First-principles data

Formula	Space group	Theory	ΔE_mix vs. Pmm2 Pb2STe and Pmm2 Pb2SSe [meV/atom]
Pb4S2TeSe	Fmm2, #42	DFT-r2SCAN	8.077